Calculated properties

With AM05, we obtain for tetragonal CaSnO2S [#99] a volume of 17 Å³/atom.
With PET-OMat-S (machine-learned potential), we obtain for Cs3Au2Br [Immm] (at 4 GPa) (remark: doubtful: it relaxed to a cell whose proportions differ from the given one's by over 8%) a lowest optical phonon at the zone centre (negative if imaginary) of 11.19 cm⁻¹.
Calculations on orthorhombic Zr2AgIn [#25] with PET-MAD-S 1.6 (machine-learned potential) (remark: without LO-TO splitting) yield a top optical phonon of 202 cm-1.
Calculations on TaInF6 [Fm-3m] with WC yield a volume of 25 Å³/atom.
Calculations on TiCoAl [I4mm] (-1.5% uniaxial strain along [001], other dimensions held) with r²SCAN yield a mean distance to the nearest neighbour of 2.480 Å, a shortest distance from Ti to its first shell of neighbours of 2.521 Å and a longest distance from Ti to its first shell of neighbours of 2.981 Å.
With MACE-MPA-0 (machine-learned potential), we obtain for tetragonal Ti2ZnSn [#139] a bulk modulus of 114 GPa.
With rSCAN, we obtain for HfZrO4 [Cmmm] (remark: doubtful: it includes the strain energy of another functional's geometry) an energy relative to the P-4m2 structure of 12.80 meV/atom.
With r²SCAN, we obtain for La2EuCaMg2 [I4/mmm] an energy of formation of -0.1 eV/atom.